Computed values

compound; space group; functional; result
radium manganese osmium oxide (RaMnOsO6); C2; r2SCAN+U shifted to the HSE06 gap; "nb(589 nm) 1.51; refractive index na at 589 nm 1.72; refractive index n in the crystallographic c direction at λ = 589 nm 2.35"
MgHF3; P21/m; r2SCAN+rVV10 shifted to the HSE06 gap; "index of refraction at 18° to the a-axis for a wavelength of 589 nm 1.33; nb(589 nm) 1.34; n(589 nm) at 25° from c 1.40"
C7H7ClN2S; P-1; r2SCAN+rVV10 shifted to the HSE06 gap; "index of refraction at 589 nm along a principal axis tilted 47° from b 1.66; index of refraction at 589 nm along a principal axis tilted 43° from b 1.92; n(589 nm) at 36° from c 2.06"
gadolinium yttrium iodide (GdYI6); C2; r2SCAN+rVV10 shifted to the HSE06 gap; "refractive index at 589 nm normal to the ab plane 2.12; refractive index na at 589 nm 2.16; nb(589 nm) 2.16"
BaAuScTe2Se; Cmcm; r2SCAN+rVV10 shifted to the HSE06 gap; "refractive index na at 589 nm 3.57; nb(589 nm) 3.47; refractive index n in the crystallographic c direction at λ = 589 nm 3.77"
C10H32CuN2O14P4; P-1; r2SCAN+rVV10 shifted to the HSE06 gap; "index of refraction at 56° to the a-axis for a wavelength of 589 nm 1.55; index of refraction at 36° to the a-axis for a wavelength of 589 nm 1.55; n(589 nm) at 33° from c 1.58"
Na3Y2NpSe6; C2/m; r2SCAN+rVV10 shifted to the HSE06 gap; "refractive index at 589 nm normal to the ab plane 2.34; refractive index na at 589 nm 2.76; nb(589 nm) 2.80"
cesium zinc palladium fluoride (CsZnPdF6); Imma; r2SCAN shifted to the HSE06 gap; "refractive index na at 589 nm 1.70; nb(589 nm) 2.02; refractive index n in the crystallographic c direction at λ = 589 nm 1.70"